Task: estimate the rev-vdW-DF2 result for the band of the torsion of OH bonded to Si (the 3rd highest in wavenumber of 3 such; one mode per cell) at the reacting site after the step O-Mo(NMe2)3* → O-MoH(NMe2)2* + MeN=CH2 (earlier: Mo(NMe2)4 binds at O-H and loses NMe2 as HNMe2) on low-cristobalite SiO₂(101) (single-silanol coverage: 4.9 nm⁻²) (1.6 nm² cell) (remark: not checked against measurements; the product may have lower forms).
Answer: infrared intensity (per cell, field normal to the surface) 0.5 km/mol